Q: What does DFT-LDA give for the point defect V(Ti)^{0} (3-fold site) in orthorhombic Ti7As2S2 (No. 44) (simulation box of 33 atoms)?
A: The density of states within about 0.4 eV of the Fermi level is 0.788 states/eV per atom.

Q: What does HSE12s give for HfNi5 (F-43m)?
A: The density of states within about 0.4 eV of the Fermi level is 0.504 states/eV per atom, the spin polarisation near the Fermi level is -26.40 % and the largest spin moment on one atom is 1.422 μB.

Task: estimate the GGA-PBEsol result for the point defect As(Pb) in tetragonal Pb2Pt (No. 140) (1 out of 16).
Answer: density of states within about 0.4 eV of the Fermi level 0.480 states/eV per atom

Task: estimate the HSE result for a neutral Au vacancy (next to 8 Al and 3 Au) in CoAu3Al6 (P3m1) (40-atom cell).
Answer: density of states within about 0.4 eV of the Fermi level 0.185 states/eV per atom